| compound | space group | functional | result |
|---|---|---|---|
| 6H-Ba4Ta2O9 | P6_3/m | r²SCAN | single-particle level of the hole polaron measured from the VBM 2.38 eV; self-trapping energy of the hole polaron 0.87 eV |
| Sr2MgWO6 | I4/m | r²SCAN+rVV10 | single-particle level of the hole polaron measured from the VBM 1.80 eV; self-trapping energy of the hole polaron 0.537 eV |
| defect chalcopyrite ZnGa2S4 | I-4 | r²SCAN | single-particle level of the hole polaron measured from the VBM 0.71 eV; self-trapping energy of the hole polaron 0.10 eV |
| xenotime YPO4 | I41/amd | r²SCAN | single-particle level of the hole polaron measured from the VBM 1.70 eV; self-trapping energy of the hole polaron 0.526 eV |
| Al10Ge2O19 | Cmc2_1 | r²SCAN | single-particle level of the hole polaron measured from the VBM 2.58 eV; self-trapping energy of the hole polaron 1.10 eV |
| orthorhombic LaInO3 | Pnma | r²SCAN | single-particle level of the hole polaron measured from the VBM 1.19 eV; self-trapping energy of the hole polaron 0.239 eV |
| ilmenite-type ZnGeO3 | R-3 | r²SCAN | single-particle level of the hole polaron measured from the VBM 1.21 eV; self-trapping energy of the hole polaron 0.40 eV |
| cubic LaAlO3 | Pm-3m | r²SCAN | single-particle level of the hole polaron measured from the VBM 1.16 eV; self-trapping energy of the hole polaron 0.32 eV; STH level depth on oxygen 1.16 eV |
| Na2MgGeO4 | Pc | r²SCAN | single-particle level of the hole polaron measured from the VBM 1.96 eV; self-trapping energy of the hole polaron 0.79 eV |
| davemaoite (CaSiO3) | Pm-3m | r²SCAN | single-particle level of the hole polaron measured from the VBM 1.28 eV; self-trapping energy of the hole polaron 0.208 eV |
| Sr3Y(BO3)3 | R-3 | r²SCAN | single-particle level of the hole polaron measured from the VBM 2.35 eV; self-trapping energy of the hole polaron 0.979 eV |
| Mg4OF6 | P4_2/nmc | r²SCAN | single-particle level of the hole polaron measured from the VBM 3.75 eV; self-trapping energy of the hole polaron 1.823 eV |
| Mg2GaSbN4 | Pmn2_1 | r²SCAN | single-particle level of the hole polaron measured from the VBM 0.53 eV; self-trapping energy of the hole polaron 0.15 eV |
| low-cristobalite GaPO4 | - | r²SCAN | single-particle level of the hole polaron measured from the VBM 2.44 eV; self-trapping energy of the hole polaron 0.875 eV |
| Ba2ZnO3 | C2/c | r²SCAN | single-particle level of the hole polaron measured from the VBM 0.93 eV; self-trapping energy of the hole polaron 0.38 eV |
| Zn2AlO2N | Cmc2_1 | r²SCAN | single-particle level of the hole polaron measured from the VBM 0.98 eV; self-trapping energy of the hole polaron 0.303 eV |
| Zn2Ge3O8 | P4_332 | r²SCAN | single-particle level of the hole polaron measured from the VBM 1.82 eV; self-trapping energy of the hole polaron 0.673 eV |
| Na4Sn2Si3O12 | R-3c | r²SCAN | single-particle level of the hole polaron measured from the VBM 2.01 eV; self-trapping energy of the hole polaron 0.655 eV |
| MgZr2O5 | Cmcm | r²SCAN | single-particle level of the hole polaron measured from the VBM 2.30 eV; self-trapping energy of the hole polaron 0.77 eV; STH level depth on oxygen 2.30 eV |
| scheelite-type CaZnF4 | - | r²SCAN | single-particle level of the hole polaron measured from the VBM 4.54 eV; self-trapping energy of the hole polaron 1.549 eV |
| Y6WO12 | R-3 | r²SCAN+rVV10 | single-particle level of the hole polaron measured from the VBM 1.95 eV; self-trapping energy of the hole polaron 0.724 eV |
| otavite (CdCO3) | R-3c | r²SCAN+rVV10 | single-particle level of the hole polaron measured from the VBM 1.22 eV; self-trapping energy of the hole polaron 0.44 eV |
| delafossite YCuO2 | R-3m | r²SCAN+rVV10 | single-particle level of the hole polaron measured from the VBM 0.65 eV; self-trapping energy of the hole polaron 0.154 eV |
| Ba2La2O5 | Pnma | r²SCAN | single-particle level of the hole polaron measured from the VBM 1.14 eV; self-trapping energy of the hole polaron 0.43 eV |
| SmY15O24 | C2 | r²SCAN | single-particle level of the hole polaron measured from the VBM 1.47 eV; self-trapping energy of the hole polaron 0.518 eV |
| Zn2GaO2N | Cmc2_1 | r²SCAN | single-particle level of the hole polaron measured from the VBM 0.45 eV; self-trapping energy of the hole polaron 0.076 eV |
| Mg2GaAsN4 | Pmn2_1 | r²SCAN | single-particle level of the hole polaron measured from the VBM 0.63 eV; self-trapping energy of the hole polaron 0.26 eV |
| pyrochlore Cd2Ta2O7 | - | r²SCAN | single-particle level of the hole polaron measured from the VBM 1.68 eV; self-trapping energy of the hole polaron 0.44 eV |
| cubic Na2WO4 | - | r²SCAN | single-particle level of the hole polaron measured from the VBM 1.45 eV; self-trapping energy of the hole polaron 0.574 eV |
| InAl2N3 | Cmc21 | r²SCAN | single-particle level of the hole polaron measured from the VBM 0.64 eV; self-trapping energy of the hole polaron 0.035 eV |
| CsInP2S7 | C2 | r²SCAN | single-particle level of the hole polaron measured from the VBM 1.22 eV; self-trapping energy of the hole polaron 0.32 eV |
| InVO4 | Cmcm | r²SCAN+rVV10 | single-particle level of the hole polaron measured from the VBM 1.17 eV; self-trapping energy of the hole polaron 0.281 eV |